{"formula": "a-Ga-Zn-O (cation ratio Ga:Zn = 5:1)", "case": "O atom (bonded to 3 Ga; 2.63 Å from the defect) at interstitial H (charge -1; as H on metal; nearest metals Ga at 1.5 Å, Ga at 1.8 Å, Ga at 3.0 Å, Ga at 3.1 Å and Ga at 3.2 Å)", "xc": "r2SCAN", "remark": "not checked against measurements; a learned potential made the glass; usually not the lowest form at this charge; without the cell's charged background, about 0.2 eV higher per unit of positive charge; with the core hole its sign may differ", "initial-state O 1s core-level binding energy shift relative to the O average in the defect-free film [eV]": -0.14, "initial-state chemical shift of the O 1s XPS binding energy from the same atom's defect-free value [eV]": -0.02}
{"formula": "a-InGaZnO (In:Ga:Zn = 3:1:2)", "case": "O atom (bonded to 2 In, 1 Ga and 1 Zn; 3.12 Å from the defect) at interstitial H (charge +1; as a hydroxyl; nearest metals In at 2.6 Å, In at 2.7 Å, Ga at 2.9 Å, In at 3.0 Å and Ga at 3.1 Å)", "xc": "r2SCAN", "remark": "not checked against measurements; a learned potential made the glass; without the cell's charged background, about 0.2 eV higher per unit of positive charge; with the core hole its sign may differ", "initial-state O 1s core-level binding energy shift relative to the O average in the defect-free film [eV]": 0.65, "initial-state chemical shift of the O 1s XPS binding energy from the same atom's defect-free value [eV]": 0.03}
{"formula": "a-Ga-Zn-O (cation ratio Ga:Zn = 1:5)", "case": "O atom (bonded to 1 Ga and 2 Zn; 3.72 Å from the defect) at interstitial H (charge -1; as H on metal; nearest metals Zn at 1.6 Å, Zn at 1.7 Å, Zn at 3.2 Å, Zn at 3.2 Å and Zn at 3.2 Å)", "xc": "r2SCAN", "remark": "not checked against measurements; a learned potential made the glass; usually not the lowest form at this charge; without the cell's charged background, about 0.2 eV higher per unit of positive charge; with the core hole its sign may differ", "initial-state O 1s core-level binding energy shift relative to the O average in the defect-free film [eV]": -0.15, "initial-state chemical shift of the O 1s XPS binding energy from the same atom's defect-free value [eV]": -0.03}
{"formula": "amorphous form of Ga2O3", "case": "O atom (of a hydroxyl; neighbours Ga at 1.90 Å (which has 4 O), Ga at 1.91 Å (5 O); H at 1.014 Å; 1.01 Å from the defect) at an O vacancy holding two H (charge +2; as one H on metal and a hydroxyl; the missing O was bonded to 4 Ga; nearest metals Ga at 1.8 Å, Ga at 2.1 Å, Ga at 2.2 Å, Ga at 2.4 Å and Ga at 3.3 Å)", "xc": "r2SCAN", "remark": "not checked against measurements; a learned potential made the glass; without the cell's charged background, about 0.2 eV higher per unit of positive charge; with the core hole its sign may differ", "initial-state O 1s core-level binding energy shift relative to the O average in the defect-free film [eV]": 1.18, "initial-state chemical shift of the O 1s XPS binding energy from the same atom's defect-free value [eV]": 1.38}
{"formula": "amorphous InGaZnO4 of low density (5.53 g/cm³)", "case": "O atom (bonded to 3 In and 1 Zn; 3.80 Å from the defect) at interstitial H (charge +1; as a hydroxyl; nearest metals In at 2.6 Å, In at 2.6 Å, Zn at 2.8 Å, Ga at 3.0 Å and Ga at 3.0 Å)", "xc": "r2SCAN", "remark": "not checked against measurements; a learned potential made the glass; without the cell's charged background, about 0.2 eV higher per unit of positive charge; with the core hole its sign may differ", "initial-state O 1s core-level binding energy shift relative to the O average in the defect-free film [eV]": -0.01, "initial-state chemical shift of the O 1s XPS binding energy from the same atom's defect-free value [eV]": 0.19}
{"formula": "a-In-Ga-O (cation ratio In:Ga = 2:1)", "case": "O atom (bonded to 4 In; to 5 In without the defect; 2.65 Å from the defect) at an O vacancy holding two H (charge 0; as two H on metals; the missing O was bonded to 4 In; nearest metals In at 2.1 Å, In at 2.2 Å, In at 2.6 Å, In at 2.6 Å and In at 3.5 Å)", "xc": "r2SCAN", "remark": "not checked against measurements; a learned potential made the glass; with the core hole its sign may differ", "initial-state O 1s core-level binding energy shift relative to the O average in the defect-free film [eV]": 0.02, "initial-state chemical shift of the O 1s XPS binding energy from the same atom's defect-free value [eV]": 0.03}
{"formula": "a-InGaZnO (In:Ga:Zn = 2:1:2)", "case": "O atom (bonded to 1 In, 2 Ga and 1 Zn; to 2 Ga and 1 Zn without the defect; 3.94 Å from the defect) at interstitial H (charge -1; as a hydroxyl; nearest metals Zn at 2.3 Å, In at 2.5 Å, Zn at 2.5 Å, In at 2.6 Å and Ga at 2.7 Å)", "xc": "r2SCAN", "remark": "not checked against measurements; a learned potential made the glass; it may ionize in a larger cell; metals trap two of the electrons, and in HSE06 such forms are almost never as stable as charge +1; includes a lasting rearrangement of the glass; without the cell's charged background, about 0.2 eV higher per unit of positive charge; with the core hole its sign may differ", "initial-state O 1s core-level binding energy shift relative to the O average in the defect-free film [eV]": 0.21, "initial-state chemical shift of the O 1s XPS binding energy from the same atom's defect-free value [eV]": 0.10}
{"formula": "a-InGaZnO (In:Ga:Zn = 4:1:1)", "case": "O atom (bonded to 4 In; 2.64 Å from the defect) at an O vacancy holding two H (charge +2; as one H on metal and a hydroxyl; the missing O was bonded to 3 In and 1 Ga; nearest metals In at 2.2 Å, In at 2.2 Å, In at 2.3 Å, Ga at 2.4 Å and In at 3.1 Å)", "xc": "r2SCAN", "remark": "not checked against measurements; a learned potential made the glass; without the cell's charged background, about 0.2 eV higher per unit of positive charge; with the core hole its sign may differ", "initial-state O 1s core-level binding energy shift relative to the O average in the defect-free film [eV]": 0.41, "initial-state chemical shift of the O 1s XPS binding energy from the same atom's defect-free value [eV]": 0.29}
{"formula": "a-InGaZnO (In:Ga:Zn = 2:1:1)", "case": "O atom (bonded to 4 In; 3.92 Å from the defect) at an O vacancy holding one H (charge -1; as H on metal; the missing O was bonded to 3 In and 1 Zn; nearest metals In at 2.0 Å, In at 2.1 Å, Zn at 2.3 Å, In at 2.5 Å and Zn at 3.3 Å)", "xc": "r2SCAN", "remark": "not checked against measurements; a learned potential made the glass; it may ionize in a larger cell; metals trap two of the electrons, and in HSE06 such forms are almost never as stable as charge +1; includes a lasting rearrangement of the glass; without the cell's charged background, about 0.2 eV higher per unit of positive charge; with the core hole its sign may differ", "initial-state O 1s core-level binding energy shift relative to the O average in the defect-free film [eV]": 0.13, "initial-state chemical shift of the O 1s XPS binding energy from the same atom's defect-free value [eV]": -0.16}
{"formula": "a-Ga-Zn-O (cation ratio Ga:Zn = 1:1)", "case": "O atom (bonded to 1 Ga and 3 Zn; 3.53 Å from the defect) at interstitial H (charge -1; as a hydroxyl; nearest metals Zn at 2.5 Å, Ga at 2.6 Å, Zn at 2.6 Å, Zn at 2.6 Å and Zn at 2.6 Å)", "xc": "r2SCAN", "remark": "not checked against measurements; a learned potential made the glass; it may ionize in a larger cell; metals trap two of the electrons, and in HSE06 such forms are almost never as stable as charge +1; includes a lasting rearrangement of the glass; without the cell's charged background, about 0.2 eV higher per unit of positive charge; with the core hole its sign may differ", "initial-state O 1s core-level binding energy shift relative to the O average in the defect-free film [eV]": 0.44, "initial-state chemical shift of the O 1s XPS binding energy from the same atom's defect-free value [eV]": -0.01}
{"formula": "a-InGaZnO (In:Ga:Zn = 3:1:1)", "case": "O atom (bonded to 3 In; to 4 In without the defect; 3.44 Å from the defect) at interstitial H (charge +1; as a hydroxyl; nearest metals Ga at 2.5 Å, Zn at 2.6 Å, In at 2.7 Å, In at 2.9 Å and In at 3.1 Å)", "xc": "r2SCAN", "remark": "not checked against measurements; a learned potential made the glass; without the cell's charged background, about 0.2 eV higher per unit of positive charge; with the core hole its sign may differ", "initial-state O 1s core-level binding energy shift relative to the O average in the defect-free film [eV]": -0.11, "initial-state chemical shift of the O 1s XPS binding energy from the same atom's defect-free value [eV]": 0.18}
{"formula": "a-In-Zn-O (cation ratio In:Zn = 1:1)", "case": "O atom (bonded to 2 In and 1 Zn; 2.50 Å from the defect) at an O vacancy holding one H (charge -1; as H on metal; the missing O was bonded to 4 In; nearest metals In at 1.9 Å, In at 2.1 Å, In at 2.3 Å, In at 2.6 Å and Zn at 3.1 Å)", "xc": "r2SCAN", "remark": "not checked against measurements; a learned potential made the glass; it may ionize in a larger cell; metals trap two of the electrons, and in HSE06 such forms are almost never as stable as charge +1; without the cell's charged background, about 0.2 eV higher per unit of positive charge; with the core hole its sign may differ", "initial-state O 1s core-level binding energy shift relative to the O average in the defect-free film [eV]": -0.50, "initial-state chemical shift of the O 1s XPS binding energy from the same atom's defect-free value [eV]": -0.02}
{"formula": "a-InGaZnO (In:Ga:Zn = 1:1:2)", "case": "O atom (bonded to 1 In, 1 Ga and 1 Zn; 2.34 Å from the defect) at interstitial H (charge -1; as H on metal; nearest metals Ga at 1.6 Å, Zn at 1.9 Å, Zn at 2.3 Å, In at 3.0 Å and Zn at 3.2 Å)", "xc": "r2SCAN", "remark": "not checked against measurements; a learned potential made the glass; usually not the lowest form at this charge; includes a lasting rearrangement of the glass; without the cell's charged background, about 0.2 eV higher per unit of positive charge; with the core hole its sign may differ", "initial-state O 1s core-level binding energy shift relative to the O average in the defect-free film [eV]": -0.09, "initial-state chemical shift of the O 1s XPS binding energy from the same atom's defect-free value [eV]": -0.45}
{"formula": "amorphous In2O3", "case": "O atom (bonded to 4 In; 3.23 Å from the defect) at an O vacancy (charge +2; the missing O was bonded to 3 In; nearest metals In at 2.2 Å, In at 2.6 Å, In at 2.7 Å, In at 3.4 Å and In at 3.7 Å)", "xc": "r2SCAN", "remark": "not checked against measurements; a learned potential made the glass; includes a lasting rearrangement of the glass; without the cell's charged background, about 0.2 eV higher per unit of positive charge; with the core hole its sign may differ", "initial-state O 1s core-level binding energy shift relative to the O average in the defect-free film [eV]": 0.27, "initial-state chemical shift of the O 1s XPS binding energy from the same atom's defect-free value [eV]": 0.15}
{"formula": "a-InGaZnO (In:Ga:Zn = 2:1:3)", "case": "O atom (bonded to 1 In and 2 Ga; 3.65 Å from the defect) at an O vacancy holding two H (charge +2; as one H on metal and a hydroxyl; the missing O was bonded to 1 In and 2 Zn; nearest metals Zn at 1.9 Å, In at 2.2 Å, Zn at 2.4 Å, In at 3.1 Å and Zn at 3.6 Å)", "xc": "r2SCAN", "remark": "not checked against measurements; a learned potential made the glass; without the cell's charged background, about 0.2 eV higher per unit of positive charge; with the core hole its sign may differ", "initial-state O 1s core-level binding energy shift relative to the O average in the defect-free film [eV]": 0.23, "initial-state chemical shift of the O 1s XPS binding energy from the same atom's defect-free value [eV]": 0.11}
{"formula": "amorphous In-Ga-Zn oxide (In:Ga:Zn = 5:1:3)", "case": "O atom (bonded to 2 In, 1 Ga and 1 Zn; 3.99 Å from the defect) at an O vacancy holding one H (charge +1; as H on metal; the missing O was bonded to 3 In and 1 Zn; nearest metals Zn at 1.8 Å, In at 2.2 Å, In at 2.3 Å, In at 2.5 Å and In at 3.6 Å)", "xc": "r2SCAN", "remark": "not checked against measurements; a learned potential made the glass; without the cell's charged background, about 0.2 eV higher per unit of positive charge; with the core hole its sign may differ", "initial-state O 1s core-level binding energy shift relative to the O average in the defect-free film [eV]": -0.10, "initial-state chemical shift of the O 1s XPS binding energy from the same atom's defect-free value [eV]": 0.03}
{"formula": "a-InGaZnO (In:Ga:Zn = 2:2:1)", "case": "O atom (bonded to 1 In, 1 Ga and 1 Zn; 3.48 Å from the defect) at interstitial H (charge +1; as a hydroxyl; nearest metals Zn at 2.5 Å, Zn at 2.6 Å, Ga at 2.7 Å, In at 2.7 Å and In at 2.9 Å)", "xc": "r2SCAN", "remark": "not checked against measurements; a learned potential made the glass; without the cell's charged background, about 0.2 eV higher per unit of positive charge; with the core hole its sign may differ", "initial-state O 1s core-level binding energy shift relative to the O average in the defect-free film [eV]": -0.62, "initial-state chemical shift of the O 1s XPS binding energy from the same atom's defect-free value [eV]": 0.09}
{"formula": "a-InGaZnO (In:Ga:Zn = 1:3:2)", "case": "O atom (bonded to 2 Ga and 1 Zn; 2.62 Å from the defect) at an O vacancy (charge 0; the missing O was bonded to 1 In, 1 Ga and 2 Zn; nearest metals Ga at 1.4 Å, Zn at 1.4 Å, In at 2.5 Å, Zn at 2.7 Å and Zn at 3.4 Å)", "xc": "r2SCAN", "remark": "not checked against measurements; a learned potential made the glass; with the core hole its sign may differ", "initial-state O 1s core-level binding energy shift relative to the O average in the defect-free film [eV]": -0.31, "initial-state chemical shift of the O 1s XPS binding energy from the same atom's defect-free value [eV]": -0.18}
{"formula": "amorphous In-Ga-Zn oxide (In:Ga:Zn = 1:1:4)", "case": "O atom (neighbours Zn at 1.89 Å (which has 4 O), Zn at 1.92 Å (4 O), Zn at 1.94 Å (4 O); 2.44 Å from the defect) at interstitial H (charge -1; as H on metal; nearest metals Zn at 1.7 Å, Zn at 1.8 Å, Zn at 2.4 Å, Zn at 2.6 Å and Zn at 2.6 Å)", "xc": "r2SCAN", "remark": "not checked against measurements; a learned potential made the glass; usually not the lowest form at this charge; without the cell's charged background, about 0.2 eV higher per unit of positive charge; with the core hole its sign may differ", "initial-state O 1s core-level binding energy shift relative to the O average in the defect-free film [eV]": -0.59, "initial-state chemical shift of the O 1s XPS binding energy from the same atom's defect-free value [eV]": -0.70}
{"formula": "a-InGaZnO (In:Ga:Zn = 1:2:1)", "case": "O atom (bonded to 1 In and 2 Ga; 3.41 Å from the defect) at interstitial H (charge -1; as a hydroxyl; nearest metals Ga at 2.5 Å, Ga at 2.6 Å, Zn at 2.6 Å, In at 2.8 Å and Ga at 2.8 Å)", "xc": "r2SCAN", "remark": "not checked against measurements; a learned potential made the glass; it may ionize in a larger cell; metals trap two of the electrons, and in HSE06 such forms are almost never as stable as charge +1; without the cell's charged background, about 0.2 eV higher per unit of positive charge; with the core hole its sign may differ", "initial-state O 1s core-level binding energy shift relative to the O average in the defect-free film [eV]": -0.29, "initial-state chemical shift of the O 1s XPS binding energy from the same atom's defect-free value [eV]": -0.19}
{"formula": "a-Ga-Zn-O (cation ratio Ga:Zn = 1:2)", "case": "O atom (bonded to 1 Ga and 2 Zn; 3.60 Å from the defect) at interstitial H (charge -1; as a hydroxyl; nearest metals Zn at 2.3 Å, Zn at 2.4 Å, Ga at 2.6 Å, Ga at 2.6 Å and Ga at 2.9 Å)", "xc": "r2SCAN", "remark": "not checked against measurements; a learned potential made the glass; metals trap two of the electrons, and in HSE06 such forms are almost never as stable as charge +1; without the cell's charged background, about 0.2 eV higher per unit of positive charge; with the core hole its sign may differ", "initial-state O 1s core-level binding energy shift relative to the O average in the defect-free film [eV]": -0.07, "initial-state chemical shift of the O 1s XPS binding energy from the same atom's defect-free value [eV]": 0.11}
{"formula": "a-InGaZnO (In:Ga:Zn = 3:2:1)", "case": "O atom (bonded to 3 In; 3.49 Å from the defect) at an O vacancy (charge +2; the missing O was bonded to 2 In, 1 Ga and 1 Zn; nearest metals Zn at 2.5 Å, In at 2.8 Å, Ga at 2.8 Å, In at 3.3 Å and In at 3.5 Å)", "xc": "r2SCAN", "remark": "not checked against measurements; a learned potential made the glass; includes a lasting rearrangement of the glass; without the cell's charged background, about 0.2 eV higher per unit of positive charge; with the core hole its sign may differ", "initial-state O 1s core-level binding energy shift relative to the O average in the defect-free film [eV]": -0.19, "initial-state chemical shift of the O 1s XPS binding energy from the same atom's defect-free value [eV]": 0.10}
{"formula": "a-Ga-Zn-O (cation ratio Ga:Zn = 2:1)", "case": "O atom (bonded to 3 Ga; 3.09 Å from the defect) at an O vacancy (charge +2; the missing O was bonded to 3 Ga; nearest metals Ga at 2.0 Å, Ga at 2.2 Å, Ga at 2.4 Å, Zn at 3.1 Å and Ga at 3.1 Å)", "xc": "r2SCAN", "remark": "not checked against measurements; a learned potential made the glass; without the cell's charged background, about 0.2 eV higher per unit of positive charge; with the core hole its sign may differ", "initial-state O 1s core-level binding energy shift relative to the O average in the defect-free film [eV]": 0.56, "initial-state chemical shift of the O 1s XPS binding energy from the same atom's defect-free value [eV]": 0.29}
{"formula": "a-In-Zn-O (cation ratio In:Zn = 1:5)", "case": "O atom (bonded to 1 In and 3 Zn; 3.94 Å from the defect) at an O vacancy (charge 0; the missing O was bonded to 3 In; nearest metals In at 1.8 Å, In at 1.9 Å, In at 2.3 Å, Zn at 3.1 Å and Zn at 3.2 Å)", "xc": "r2SCAN", "remark": "not checked against measurements; a learned potential made the glass; with the core hole its sign may differ", "initial-state O 1s core-level binding energy shift relative to the O average in the defect-free film [eV]": -0.08, "initial-state chemical shift of the O 1s XPS binding energy from the same atom's defect-free value [eV]": -0.02}